{"compound": "Al8 Ga4 La2 Pd1 Pt1", "space_group": "I4/mmm", "method": "HSE06", "volume [Å³/atom]": 18.9}
{"compound": "Co2 Fe3", "space_group": "P4/mmm", "method": "LDA", "remark": "doubtful: it includes the strain energy of another functional's geometry", "energy of formation [eV/atom]": -0.03}
{"compound": "Cs4 H1 I1 Te1", "space_group": "I4mm", "system": "(100) face, 14.1 Å film", "method": "PET-OMat-S (machine-learned potential)", "surface energy [J/m2]": 0.14}
{"compound": "Au1 Ru1 Ti2", "space_group": "P4/mmm", "system": "(110) face, 10.7 Å film", "method": "PBEsol", "surface energy [J/m2]": 1.93}